DFT results

[r²SCAN+D4] (11-20)-oriented anti-CdCl2-type dicesium oxide surface, 10.3 Å thick (remark: doubtful: it includes the strain energy of another functional's geometry): γ_surf = 0.27 J/m²